DFT results

r2SCAN shifted to the HSE06 gap run on Hf2CoIrSb2 (Pm, No. 6) finished: n_∞ = 3.84, high-frequency dielectric constant ε_∞ = 14.7, index of refraction n for 589 nm light = 4.81, birefringence in the long-wavelength limit = 0.017, birefringence at 589 nm = 0.019, E_onset (direct absorption, α = 1/μm) = 2.02 eV
r2SCAN+rVV10 shifted to the HSE06 gap run on KAgTcCl6 (P-31c) finished: n_∞ = 1.91, high-frequency dielectric constant ε_∞ = 3.65, index of refraction n for 589 nm light = 2.03, birefringence in the long-wavelength limit = 0.082, birefringence at 589 nm = 0.153, E_onset (direct absorption, α = 1/μm) = 2.63 eV
r2SCAN+U shifted to the HSE06 gap run on ZnNiCr4O8 (Cm, No. 8) finished: n_∞ = 2.10, high-frequency dielectric constant ε_∞ = 4.40, index of refraction n for 589 nm light = 2.15, birefringence in the long-wavelength limit = 0.011, birefringence at 589 nm = 0.014, Abbe value = 28
r2SCAN shifted to the HSE06 gap run on AgTaO3 (R-3c, No. 167) finished: n_∞ = 2.29, high-frequency dielectric constant ε_∞ = 5.23, index of refraction n for 589 nm light = 2.37, birefringence in the long-wavelength limit = 0.002, birefringence at 589 nm = 0.001, Abbe value = 19
r2SCAN+U shifted to the HSE06 gap run on Ra2CuMn(P2O7)2 (P1) finished: n_∞ = 1.67, high-frequency dielectric constant ε_∞ = 2.80, index of refraction n for 589 nm light = 1.70, birefringence in the long-wavelength limit = 0.064, birefringence at 589 nm = 0.082, E_onset (direct absorption, α = 1/μm) = 2.62 eV
r2SCAN shifted to the HSE06 gap run on Tl2P2S6 (Immm, No. 71) finished: n_∞ = 2.36, high-frequency dielectric constant ε_∞ = 5.58, index of refraction n for 589 nm light = 2.49, birefringence in the long-wavelength limit = 0.186, birefringence at 589 nm = 0.213, E_onset (direct absorption, α = 1/μm) = 2.98 eV
r2SCAN+rVV10 shifted to the HSE06 gap run on Rb4Y3PuSe8 (R-3m, No. 166) finished: n_∞ = 2.19, high-frequency dielectric constant ε_∞ = 4.79, index of refraction n for 589 nm light = 2.30, birefringence in the long-wavelength limit = 0.120, birefringence at 589 nm = 0.171, E_onset (direct absorption, α = 1/μm) = 2.50 eV
r2SCAN+rVV10 shifted to the HSE06 gap run on Rb3Mg2Br2Cl5 (I4/mmm, No. 139) finished: n_∞ = 1.69, high-frequency dielectric constant ε_∞ = 2.84, index of refraction n for 589 nm light = 1.71, birefringence in the long-wavelength limit = 0.009, birefringence at 589 nm = 0.010, Abbe value = 46
r2SCAN+rVV10 shifted to the HSE06 gap run on C16H12Cl2O2S (P-1, No. 2) finished: n_∞ = 1.90, high-frequency dielectric constant ε_∞ = 3.61, index of refraction n for 589 nm light = 2.00, birefringence in the long-wavelength limit = 0.584, birefringence at 589 nm = 0.748, Abbe value = 10
r2SCAN shifted to the HSE06 gap run on Na4GaRh3S8 (R-3m, No. 166) finished: n_∞ = 2.76, high-frequency dielectric constant ε_∞ = 7.64, index of refraction n for 589 nm light = 3.09, birefringence in the long-wavelength limit = 0.413, birefringence at 589 nm = 0.538, E_onset (direct absorption, α = 1/μm) = 2.34 eV
r2SCAN+U shifted to the HSE06 gap run on Mg2Cr2O7 (C2/m, No. 12) finished: n_∞ = 2.87, high-frequency dielectric constant ε_∞ = 8.24, birefringence in the long-wavelength limit = 1.455, birefringence at 589 nm = 2.311, E_onset (direct absorption, α = 1/μm) = 1.03 eV, computed blueshift of the absorption onset from the bandgap = 0.04 eV
r2SCAN+rVV10 shifted to the HSE06 gap run on C12H19O4P (P2_1, No. 4) finished: n_∞ = 1.62, high-frequency dielectric constant ε_∞ = 2.64, index of refraction n for 589 nm light = 1.65, birefringence in the long-wavelength limit = 0.080, birefringence at 589 nm = 0.091, Abbe value = 36
r2SCAN shifted to the HSE06 gap run on Sr2PdTiO6 (Fm-3m, No. 225) finished: n_∞ = 2.47, high-frequency dielectric constant ε_∞ = 6.09, index of refraction n for 589 nm light = 2.67, E_onset (direct absorption, α = 1/μm) = 2.55 eV, computed blueshift of the absorption onset from the bandgap = 0.15 eV, E_onset (direct absorption, α = 10/μm) = 3.17 eV
r2SCAN+U shifted to the HSE06 gap run on Ba7Ca2Mn3V2O20 (R-3m, No. 166) finished: n_∞ = 2.04, high-frequency dielectric constant ε_∞ = 4.14, index of refraction n for 589 nm light = 2.09, birefringence in the long-wavelength limit = 0.086, birefringence at 589 nm = 0.099, Abbe value = 25
r2SCAN+rVV10 shifted to the HSE06 gap run on YPS4 (P-1, No. 2) finished: n_∞ = 2.29, high-frequency dielectric constant ε_∞ = 5.24, index of refraction n for 589 nm light = 2.39, birefringence in the long-wavelength limit = 0.149, birefringence at 589 nm = 0.172, Abbe value = 18
r2SCAN+rVV10 shifted to the HSE06 gap run on K3SiS3 (C2/m, No. 12) finished: n_∞ = 1.93, high-frequency dielectric constant ε_∞ = 3.71, index of refraction n for 589 nm light = 1.99, birefringence in the long-wavelength limit = 0.056, birefringence at 589 nm = 0.061, Abbe value = 21